DFT results

Q: What does r2SCAN meta-GGA give for Sc3Ir2PdSn3 (P-62m, no. 189)?
A: The energy of formation is -0.88 eV/atom.